Computed values

When the LaBi₃(100) surface (space group No. 139) (7.1 Å thin film) is calculated with r2SCAN+SOC (remark: doubtful: it includes the strain energy of another functional's geometry), the E_surf is 0.54 J m⁻².
When the α-Mg₂C₃(001) surface (3.7 Å thin film) is calculated with LDA (remark: doubtful: it includes the strain energy of another functional's geometry), the E_surf is 1.06 J m⁻².
We ran r²SCAN on the InAuSb₂(112̄0) surface (space group No. 156) (8.6 Å thin film) and found that its E_surf is 0.18 J m⁻².
We ran HSE12s on the VHfNbC₃(112̄0) surface (space group No. 156) (6.2 Å thin film) (remark: doubtful: it includes the strain energy of another functional's geometry) and found that its E_surf is 3.33 J m⁻².
When the (100) surface of theta-Al2O3 (space group C2/m) (11.5 Å film) is calculated with PBEsol+D3(BJ) (remark: doubtful: it includes the strain energy of another functional's geometry), the E_surf is 1.10 J m⁻². Measurements on Al2O3 (phase not stated) find a mean surface energy of 0.905 J/m² (face).
When the fluorite-type NiSi₂(311) surface (14.6 Å thin film) is calculated with MACE-MPA-0 (machine-learned potential), the E_surf is 1.36 J m⁻².
When the CdGa₂SnO₆(001) surface (space group No. 15) (8.3 Å thin film) is calculated with HSE06, the E_surf is 1.10 J m⁻².
We ran SevenNet-l3i5 (machine-learned potential) on the Ta₅Ru₆Ni(001) surface (space group No. 71) (12.8 Å thin film) and found that its E_surf is 1.94 J m⁻².